Calculated properties

At the r²SCAN+rVV10 with HSE06 band edges level, P-3m1 CaZn2P2(0001) on Fm-3m SrF2(111) shows a valence band offset (film relative to the substrate) of 5.89 eV and a conduction band offset (film relative to the substrate) of -1.68 eV.

At the r²SCAN+rVV10 with HSE06 band edges level, cubic SrTiO3(100) on top of cubic Si(100), lattice match 4 shows a valence band offset (film relative to the substrate) of -3.03 eV and a conduction band offset (film relative to the substrate) of -0.806 eV. In the lab, the interface of Si with SrTiO3 shows a valence band offset of 2 eV (Si's edge is the higher, film, epitaxial SrTiO3 on n-type Si(001), XPS) and a conduction band offset of 0 eV (in size, photoemission).

According to r²SCAN+rVV10, a rhombohedral RbNdO2(10-14)/InSe(0001) (P63/mmc) junction has an interfacial work of separation of 0.293 J/m^2, a shortest distance across the interface of 3.42 Å and an interface dipole potential step ΔV of -0.666 eV.

At the r²SCAN+rVV10 level, a hexagonal Ta2GaC(0001)/α-Li3N(10-10) junction (remark: this method failed a lab check: work of separation) shows an interfacial work of separation of 2.09 J/m^2.

At the r²SCAN+rVV10 level, CuAu(101) on HfSiO4(101) (zircon structure) (remark: this method failed a lab check: a work of adhesion's change between two substrates) shows an interfacial work of separation of 0.990 J/m^2, a work of adhesion Wad (at most 2γ_metal) of 0.992 J/m^2 and an equilibrium contact angle of 107 degrees.

At the r²SCAN+rVV10 level, P-4m2 HgCdTe2(001) [zincblende (100)] on I4/mmm Ba2ZnN2(001) shows an interfacial work of separation of 0.688 J/m^2, a shortest distance across the interface of 2.01 Å and an interface dipole potential step ΔV of 2.30 eV.

According to r²SCAN+rVV10, the Mo(111)–ML MoSe2 interface has a work per unit area to rigidly separate the interface of 1.68 J/m^2, a sheet-to-surface distance of 2.07 Å, a work function Φ of the contact of 4.02 eV and a vacuum-level shift ΔE_vac upon sheet adsorption of 0.489 eV.

At the r2SCAN meta-GGA level, NiGa in contact with AlGaAs2(001) shows a specific interfacial energy of 1.01 J/m^2.

According to a dielectric-dependent hybrid + SOC, the Ba0.5Sr0.5Sn0.25Ge0.75O3/Ba0.5Pb0.5Sn0.25Ti0.75O3 interface on a (001) Ba0.5Sr0.5Sn0.25Ge0.75O3 substrate (remark: this method failed a lab check: barrier for electrons) has a conduction band offset (second layer relative to the first layer) of 1.23 eV.

At the r²SCAN+rVV10 with HSE06 band edges level, R-3m KYS2(10-14) on P4mm BaTiO3(210), fit 4 shows a valence band offset (film relative to the substrate) of 1.44 eV and a conduction band offset (film relative to the substrate) of 1.41 eV.

According to r²SCAN+rVV10, Fm-3m Al(111) on P-3m1 CaCd2As2(0001) has a shortest distance across the interface of 2.58 Å and an interface dipole potential step ΔV of 0.0383 eV.

According to r²SCAN+rVV10, a rhombohedral RbDyS2(10-14)/trigonal CaCd2As2(10-11) junction has an interfacial work of separation of 0.675 J/m^2, a shortest distance across the interface of 2.59 Å and an interface dipole potential step ΔV of -0.834 eV.